Simulation summary

[rev-vdW-DF2] IrF2* dissociation to IrF* + F* at the (100) surface of iridium: d(Ir–F) at the transition state for the bond being cleaved = 2.03 Å, imaginary frequency of the transition state (magnitude, rigid slab) = 92 cm⁻¹, q_Bader(ads) at the TS = -0.38 e, ZPE correction to E_a,fwd = -0.01 eV